Computed values

1. CsCl-type CoBe: GGA-PBE electronic density of states near the Fermi level (within about 0.2 eV) 0.958 states/eV per atom, Fermi velocity averaged over the Fermi surface 3.471 10⁵ m/s, spin polarization P close to the Fermi level -51.99 %, maximum local spin moment 0.363 Bohr magnetons
2. VWN2 (space group Imm2), (100) surface, 7.0 Å film: GGA-PBEsol electronic density of states near the Fermi level (within about 0.2 eV) 0.534 states/eV per atom
3. monoclinic Au3Pt (space group C2/m): RPBE electronic density of states near the Fermi level (within about 0.2 eV) 0.386 states/eV per atom, Fermi velocity averaged over the Fermi surface 7.835 10⁵ m/s
4. tetragonal TlNi2S2 (space group I4/mmm), (100) surface plane, 5.6 Å film: r²SCAN electronic density of states near the Fermi level (within about 0.2 eV) 0.829 states/eV per atom
5. Cu5Zn2 (space group C2/m), (001) surface, 17.5 Å film: GGA-PBEsol electronic density of states near the Fermi level (within about 0.2 eV) 0.339 states/eV per atom
6. tetragonal protactinium dicarbide (space group I4/mmm), (001) surface plane, 6.1 Å film: r2SCAN+SOC electronic density of states near the Fermi level (within about 0.2 eV) 1.307 states/eV per atom
7. copper, (001) surface plane, 10.9 Å film: GGA-PBEsol electronic density of states near the Fermi level (within about 0.2 eV) 0.305 states/eV per atom
8. NiCoSi2, thin film exposing the (010) face, about 12 Å thick (on the ordered crystal's own axes), with Ru for the outermost Co: PW91 electronic density of states near the Fermi level (within about 0.2 eV) 0.367 states/eV per atom
9. tetragonal Cr2BaAs2 (space group I4/mmm), (101) surface plane, 11.8 Å film: GGA-PBE (remark: not the ground state) electronic density of states near the Fermi level (within about 0.2 eV) 0.685 states/eV per atom, spin polarization P close to the Fermi level -13.65 %, maximum local spin moment 3.347 Bohr magnetons
10. rhombohedral AlInAsSb (space group R3m): LDA (remark: doubtful) electronic density of states near the Fermi level (within about 0.2 eV) 0.041 states/eV per atom
11. C54 titanium disilicide (space group Fddd), (001) surface plane, 4.2 Å film: GGA-PBEsol electronic density of states near the Fermi level (within about 0.2 eV) 0.775 states/eV per atom
12. PtNiSi2 (space group Pmn21): rVV10 electronic density of states near the Fermi level (within about 0.2 eV) 0.292 states/eV per atom